magnesium tin zinc oxide MgSnZn$_2$O$_4$ [Pmm2], neutral O vacancy (next to 1 Mg, 1 Sn and 2 Zn), 32-atom cell
functional: HSE06+D3(BJ)
calculated maximum bandgap in the neighbourhood of the Fermi energy: 1.833 eV
calculated energy separation between the highest filled and lowest empty states: 1.833 eV

Be2Zn3SSe4 [Cm], (010) surface, 7.6 Å film
functional: DFT-r2SCAN
electron affinity (EA): 3.00 eV

La$_3$Au$_4$Sn$_2$ intermetallic [C2/m]
functional: DFT-HSE06
remark: doubtful: it includes the strain energy of another functional's geometry
E$_{form}$: -0.91 eV/atom

CaPPd$_2$Si [I4mm]
functional: DFT-PBEsol
length of lattice vector a: 4.113 Å
lattice parameter c: 9.791 Å
mass per unit volume: 6.254 g/cm3
avg. NN distance r$_{NN}$: 2.488 Å
smallest interatomic separation: 2.242 Å